1. Cu2Ta2O7 (space group C2/c): r²SCAN+U maximum atomic magnetic moment μ$_{max}$ 0.71 μB, net magnetization 0.00 T, E(lowest non-FM order) − E(FM) -4 meV per magnetic atom